First-principles data

Task: estimate the r²SCAN result for Au1 Y3 Zn1 [Cmcm, No. 63].
Answer: DOS at EF 0.66 per eV per atom

Task: estimate the r²SCAN result for Au1 Ca1 Ga1 In1 [Cmc21, No. 36].
Answer: DOS at EF 0.26 per eV per atom

Q: What does r²SCAN+rVV10 give for Np1 Sb1 Te4 [C2/m, No. 12]?
A: The DOS at EF is 0.41 per eV per atom.

Task: estimate the r²SCAN result for Gd3 In5 [Cmcm, No. 63].
Answer: DOS at EF 0.53 per eV per atom

Task: estimate the r²SCAN result for Fe1 Mn3 [I4/mmm, No. 139].
Answer: DOS at EF 0.50 per eV per atom

Q: What does r²SCAN give for ZrCuGeAs [P4/nmm]?
A: The DOS at EF is 0.25 per eV per atom.

Task: estimate the r²SCAN result for C2 S1 Se3 Y6 [C2/m, No. 12].
Answer: DOS at EF 0.33 per eV per atom

Q: What does r²SCAN give for Co1 Ga2 Ni1 [P4/mmm, No. 123]?
A: The DOS at EF is 0.35 per eV per atom.

Task: estimate the r²SCAN result for As3 Co5 Sr1 [Cmcm, No. 63].
Answer: DOS at EF 0.43 per eV per atom

Q: What does r²SCAN give for Mg1 N1 Zr3 [Cmcm, No. 63]?
A: The DOS at EF is 0.47 per eV per atom.

Q: What does r²SCAN give for Al2 Cu1 Zr4 [I4mm, No. 107]?
A: The DOS at EF is 0.67 per eV per atom.

Q: What does r²SCAN give for Sr2Pb3 [P4/mbm]?
A: The DOS at EF is 0.50 per eV per atom.

Task: estimate the r²SCAN result for Y2CoPdAl4 [Amm2].
Answer: DOS at EF 0.61 per eV per atom

Task: estimate the r²SCAN result for Ca2LaGa4 [Immm].
Answer: DOS at EF 0.50 per eV per atom

Task: estimate the r²SCAN result for Al1 Fe5 Hf4 [P4/mmm, No. 123].
Answer: DOS at EF 0.29 per eV per atom

Q: What does r²SCAN give for Al1 As1 C2 Nb4 [P-6m2, No. 187]?
A: The DOS at EF is 0.36 per eV per atom.